Simulation summary

r2SCAN ΔSCF on r2SCAN+rVV10 geometries predicts that a surface Ga atom (bonded to 3 O, and to N of the adsorbate; 1.0 Å below the adsorbate-free surface's top heavy atom) beside the adsorbed product of the step O-H* + Ta(NtBu)(NEt2)3 → O-Ta(NtBu)(NEt2)2* + HNEt2 on a-InGaZnO4 functionalized with OH at 6.9 groups/nm² (areal coverage of 0.86 per square nanometer) (remark: its lab check passed, but had no case like this; one small patch, and a learned potential made the glass; the surface is metastable, as it has a lower form; the product may have lower forms) has a Ga 2p3/2 core-level shift with respect to the substrate line of 0.23 eV, an initial-state term of ΔEB(Ga 2p3/2) relative to the substrate line of 0.11 eV and a final-state component of the Ga 2p3/2 CLS (referenced to the substrate line) of 0.12 eV. r2SCAN+rVV10//rev-vdW-DF2 predicts that Ir(CO)2(acac) adsorbed on the (100) facet of Ir (acac: acetylacetonate) (remark: the same calculation in rev-vdW-DF2 missed its lab check on binding energies) has a harmonic Gibbs free energy of adsorption at 10 Pa and 200 °C of -2.64 eV, a harmonic Gibbs free energy of adsorption at 10 Pa and 300 °C of -2.33 eV and a harmonic Gibbs free energy of adsorption at 10 Pa and 400 °C of -2.02 eV.